ScHf2Rh4Zn in R-3m, (10-10) slab, 6.4 Å thin film
functional: HSE12s
vacuum work function: 3.6 eV

NiS2, thin (100)-oriented layer, around 9 angstroms thick, outermost sulfur swapped out for oxygen
functional: SOGGA
vacuum work function: 5.3 eV

Ti3Zn2Ga in Cmmm, (100) surface, 4.0 Å film
functional: DFT (r2SCAN)
vacuum work function: 3.9 eV

Y3Te2S2 in C2/m, (001) slab, 21.5 Å thin film
functional: HSEsol
vacuum work function: 4.1 eV